Rh3ZrSi2 (space group C2/m)
functional: DFT (r2SCAN)
interband ε2 (0.5 eV): 59
interband ε2 (0.75 eV): 40
interband ε2 (1 eV): 30
interband ε2 (1.25 eV): 27
interband ε2 (1.5 eV): 27
interband ε2 (2 eV): 23